Pnnm RuAs2(010)/Fd-3m Ge(110) junction, fit 2; r²SCAN+rVV10; W_sep: 2.04 J m-2; shortest interatomic distance across the interface: 2.44 angstrom; interfacial dipole: 0.0457 eV
Fm-3m Pt(100) on I4/mcm Hf2Ge(112), fit 3; r²SCAN+rVV10; W_sep: 5.64 J m-2; shortest interatomic distance across the interface: 2.48 angstrom; contact potential difference Φ(Pt) − Φ(Hf2Ge): 2.66 eV
Fm-3m SrS(100) on P-3m1 Ge2Sb2Te5(0001); r²SCAN+rVV10; W_sep: 0.322 J m-2; shortest interatomic distance across the interface: 3.51 angstrom; interfacial dipole: -0.352 eV
Pnma NiSi(001)/Pca21 ZrO2(100) junction; r²SCAN+rVV10 (remark: this method failed a lab check: work of separation); W_sep: 1.61 J m-2
Fm-3m Cu(111)/I4/mmm TaNi2(110) junction; r²SCAN+rVV10; W_sep: 4.18 J m-2; shortest interatomic distance across the interface: 2.56 angstrom; contact potential difference Φ(Cu) − Φ(TaNi2): -0.0754 eV
F-43m BP(110)/P21/c SrNb2O6(010) junction; r²SCAN+rVV10; W_sep: 1.04 J m-2; shortest interatomic distance across the interface: 1.41 angstrom; interfacial dipole: 1.62 eV
P-6m2 MoP(10-11)/Fm-3m Cu(111) junction, fit 2; r²SCAN+rVV10; W_sep: 3.21 J m-2; shortest interatomic distance across the interface: 2.36 angstrom; contact potential difference Φ(MoP) − Φ(Cu): -0.760 eV
P-6m2 TaN(11-20)/P63/mmc ScAl3C3(0001) junction; r²SCAN+rVV10 (remark: this method failed a lab check: work of separation); W_sep: 2.96 J m-2